{"compound": "adsorbed layer of CHC on Al-terminated Ni2Al3(10-11)", "system": "supercell area of 1.21 nm²", "method": "RPBE//rev-vdW-DF2", "remark": "not checked against measurements; at best metastable in rev-vdW-DF2", "average formation energy per adsorbate at a coverage of 7.4 nm⁻², relative to gas-phase CH4 and H2 [eV]": 4.00, "average formation energy per adsorbate at a coverage of 8.3 nm⁻², relative to gas-phase CH4 and H2 [eV]": 4.11}
{"compound": "layer of Si atoms on the Al/Cu-terminated (001) facet of η2-CuAl (lattice axes ordered b < c < a)", "system": "supercell area of 1.23 nm²", "method": "RPBE//rev-vdW-DF2", "remark": "not checked against measurements; lies above a mixture of thinner and denser layers in rev-vdW-DF2", "average formation energy per adsorbate at a coverage of 8.1 nm⁻², relative to gas-phase SiH4 and H2 [eV]": 0.15}
{"compound": "overlayer of O adatoms on the Al/Cu-terminated θ-phase CuAl2(101) surface", "system": "supercell area of 1.41 nm²", "method": "optB88-vdW//rev-vdW-DF2", "remark": "not checked against measurements; the surface itself rearranges; at best metastable in rev-vdW-DF2; may be far too high, as forms that rebuild the surface were set aside; the thin slab's top layer has slid", "adlayer formation energy per adsorbate at 14.9/nm², with gas-phase O2 as the reference state [eV]": -4.44}
{"compound": "an adlayer of atomic O on Al/Ru-terminated RuAl(110)", "system": "1.01 nm² cell", "method": "optB88-vdW//rev-vdW-DF2", "remark": "not checked against measurements", "adlayer formation energy per adsorbate at 1.0/nm², with gas-phase O2 as the reference state [eV]": -3.25, "adlayer formation energy per adsorbate at 3.9/nm², with gas-phase O2 as the reference state [eV]": -3.28, "adlayer formation energy per adsorbate at 5.9/nm², with gas-phase O2 as the reference state [eV]": -3.28, "adlayer formation energy per adsorbate at 7.9/nm², with gas-phase O2 as the reference state [eV]": -3.29}